{"compound": "gas-phase formation of IrCl(CO)4 and AlHCl2 from IrH(CO)4 and AlCl3 via ligand exchange", "method": "collision-limit rate theory on PBE0-D3(BJ)//ωB97X-D3(BJ)", "remark": "not checked against measurements; no saddle was found, and the real rate may be far lower; one step's saddle wasn't found in DFT", "log10 of an upper bound on the rate constant in cm³ molecule⁻¹ s⁻¹ (100 °C, high-pressure limit)": -30.5, "log10 of an upper bound on the rate constant in cm³ molecule⁻¹ s⁻¹ (200 °C, high-pressure limit)": -26.0, "log10 of an upper bound on the rate constant in cm³ molecule⁻¹ s⁻¹ (300 °C, high-pressure limit)": -23.0, "log10 of an upper bound on the rate constant in cm³ molecule⁻¹ s⁻¹ (400 °C, high-pressure limit)": -20.9}
{"compound": "C adlayer on the Ir(211) surface", "system": "simulation cell of 1.09 nm² in the surface plane", "method": "rev-vdW-DF2", "mean formation energy per adsorbate (0.9 per nm², against CH4(g) and H2(g)) [eV]": 1.27, "mean formation energy per adsorbate (3.7 per nm², against CH4(g) and H2(g)) [eV]": 1.44, "mean formation energy per adsorbate (5.5 per nm², against CH4(g) and H2(g)) [eV]": 1.60}
{"compound": "amorphous Al2O3 with 7.2 OH per nm²", "system": "1-octanethiol adsorbed, 2.22 nm² cell", "method": "HSE06-D3(BJ)//r²SCAN+rVV10", "remark": "not checked against measurements; one patch of a glass that a learned potential made; the slab has a lower form", "molecular adsorption energy (negative if bound) [eV]": -1.41}
{"compound": "amorphous 2:3:1 indium-gallium-zinc oxide", "system": "O atom (neighbours Ga at 1.90 Å (which has 3 O), Zn at 1.94 Å (4 O), In at 2.13 Å (5 O); 1.94 Å from the defect) at an O vacancy (charge 0; the missing O was bonded to 2 In, 1 Ga and 1 Zn; nearest metals Ga at 1.6 Å, In at 1.7 Å, Zn at 2.1 Å, In at 2.5 Å and In at 3.5 Å)", "method": "LAK on r²SCAN geometries", "remark": "such values missed their lab check; a learned potential made the glass", "quadrupole coupling C_Q of ¹⁷O [MHz]": 4.22, "field-gradient asymmetry η": 0.57}
{"compound": "an O vacancy in amorphous In-Ga oxide (In:Ga = 1:2)", "system": "180-atom sample no. 2", "method": "DD-PBE0 + transition-state theory with r²SCAN prefactors", "remark": "a learned potential made the glass; not checked against measurements; corrected for the glass's own relaxation", "log10 of the defect's diffusivity in cm²/s (charge +2, at 100 °C)": -22.5, "log10 of the defect's diffusivity in cm²/s (charge +2, at 200 °C)": -18.0, "log10 of the defect's diffusivity in cm²/s (charge +2, at 300 °C)": -15.1, "log10 of the defect's diffusivity in cm²/s (charge +2, at 400 °C)": -13.1}
{"compound": "F⁻ formation from gaseous InFBr by electron-induced ion-pair dissociation, leaving InBr⁺", "method": "CCSD(T)//ωB97X-D3(BJ)", "remark": "not checked against measurements", "thermochemical threshold energy at 0 K [eV]": 8.64}
{"compound": "MgO", "space_group": "Fm-3m", "system": "interstitial Mn", "method": "HSE06", "remark": "the guest may have taken a host atom's site", "distance from the Mn atom to its nearest neighbour, O (charge +4) [Å]": 1.81}
{"compound": "(10-10)-oriented 180° domain wall in MgS with the wurtzite structure", "system": "zigzag inversion domain boundary IDB*", "method": "r²SCAN+rVV10", "remark": "not checked against measurements; small changes of the gap are unreliable", "calculated band gap (of a single domain, on the supercell's k-mesh) [eV]": 4.1, "calculated band gap (with the walls, on the supercell's k-mesh) [eV]": 4.1, "valence band edge relative to a single domain's [eV]": 0.06, "conduction band edge relative to a single domain's [eV]": 0.01}